Computed values

Hf3SiO8 [Immm, no. 71]
functional: hybrid DFT (HSE06)
calculated smallest valence-to-conduction band gap at the same k-point: 4.343 eV

YAlWS6 [P312, no. 149]
functional: HISS+SOC
calculated smallest valence-to-conduction band gap at the same k-point: 0.747 eV

Sr2MgI6 [C2/m]
functional: PBEsol+SOC
calculated smallest valence-to-conduction band gap at the same k-point: 2.841 eV

alpha-yttrium sulfofluoride
functional: hybrid DFT (HSE06)
calculated smallest valence-to-conduction band gap at the same k-point: 2.238 eV

KNa2Au3SbP [R3m, no. 160]
functional: HISS
calculated smallest valence-to-conduction band gap at the same k-point: 1.147 eV

Li2TeI6 [P-31m, no. 162]
functional: r2SCAN+D3(BJ)
calculated smallest valence-to-conduction band gap at the same k-point: 1.999 eV

ordered ZnS0.8Te0.2 [R3m, no. 160]
functional: r2SCAN+SOC
calculated smallest valence-to-conduction band gap at the same k-point: 0.417 eV

CdWS4 [I41/a, no. 88]
functional: r2SCAN+SOC
calculated smallest valence-to-conduction band gap at the same k-point: 1.204 eV

w-boron monoarsenide, under 4 GPa
functional: hybrid DFT (HSE06)
calculated smallest valence-to-conduction band gap at the same k-point: 3.164 eV
experimental value: BAs (F-43m) at ambient pressure: smallest direct gap 4.12 eV (298 K, ellipsometry)

carborundum (SiC) [P-6m2, no. 187]
functional: hybrid DFT (HSE06)
calculated smallest valence-to-conduction band gap at the same k-point: 2.814 eV
experimental value: SiC (3C, F-43m): smallest direct gap 6.0 eV (298 K)

Cs2TlVSe4 [I-42m, no. 121], -1.5% strain applied along the [110] axis
functional: r2SCANh
calculated smallest valence-to-conduction band gap at the same k-point: 2.521 eV
strain-induced change in total energy: 0.063 meV per atom
uniaxial normal stress (compression negative): -0.036 GPa

AgAl2Se3I [Cm]
functional: DFT (PBEsol)
calculated smallest valence-to-conduction band gap at the same k-point: 1.345 eV

Pb6SSe5 [C2/m, no. 12]
functional: HISS
calculated smallest valence-to-conduction band gap at the same k-point: 0.900 eV
arithmetic mean of the Voigt and Reuss shear moduli: 32.16 GPa
isotropic Young's modulus in the Voigt–Reuss–Hill (VRH) scheme: 80.76 GPa
ν_H: 0.256
longitudinal acoustic velocity (polycrystalline average): 3.484 km s⁻¹
polycrystalline shear wave velocity: 1.996 km s⁻¹

Li2Cu2SeTe [P-6m2]
functional: HSEsol
calculated smallest valence-to-conduction band gap at the same k-point: 0.852 eV

RbLi2F3 [Immm, no. 71]
functional: hybrid DFT (HSE06)
calculated smallest valence-to-conduction band gap at the same k-point: 9.476 eV
directional harmonic mean hole mass ⟨1/m_h*⟩⁻¹: 2.209 m₀
arithmetic mean of the Voigt and Reuss shear moduli: 18.40 GPa
isotropic Young's modulus in the Voigt–Reuss–Hill (VRH) scheme: 48.98 GPa
ν_H: 0.331

ordered In2Se2.5S0.5 [Cm, no. 8], +2.4% uniaxial deformation along [010], cell otherwise fixed
functional: r2SCANh
calculated smallest valence-to-conduction band gap at the same k-point: 1.438 eV

Ca6ZrSe8 [Fm-3m, no. 225], biaxially strained by +1.2% in the (111) plane
functional: HISS
calculated smallest valence-to-conduction band gap at the same k-point: 2.906 eV

Mg2Zn3SSe4 [R3m], -0.8% biaxial strain in the (10-10) plane
functional: DFT (LDA)
calculated smallest valence-to-conduction band gap at the same k-point: 1.281 eV

Al3BP3As [Pmm2, no. 25], biaxially strained by -1% in the (001) plane
functional: hybrid DFT (HSE06)
calculated smallest valence-to-conduction band gap at the same k-point: 1.505 eV

calcium trisulfide (CaS3) [Aea2, no. 41], biaxially strained by -0.75% in the (001) plane
functional: DFT (r2SCAN)
calculated smallest valence-to-conduction band gap at the same k-point: 1.175 eV

2H-zinc monosulfide, (10-10) in-plane biaxial strain of +2%, no out-of-plane cell relaxation
functional: PBEsol+D3(BJ)
calculated smallest valence-to-conduction band gap at the same k-point: 1.829 eV
experimental value: unstrained ZnS (2H, P63mc): band gap 3.91 eV (2 K, gap at Gamma)

Mg2CdHgZn2Te6 [P2, no. 3], biaxially strained by -1.2% in the (001) plane
functional: hybrid DFT (HSE06)
calculated smallest valence-to-conduction band gap at the same k-point: 1.271 eV
strain-induced change in total energy: 2.256 meV per atom
direction-averaged in-plane stress σ_ip (positive for tension): -1.050 GPa

ordered Zn0.5Hg0.5O [C2/c, no. 15], biaxially strained by -1.5% in the (001) plane
functional: DD-PBE0
calculated smallest valence-to-conduction band gap at the same k-point: 2.251 eV

MgSnPAs [I212121, no. 24]
functional: hybrid DFT (HSE06)
calculated smallest valence-to-conduction band gap at the same k-point: 1.690 eV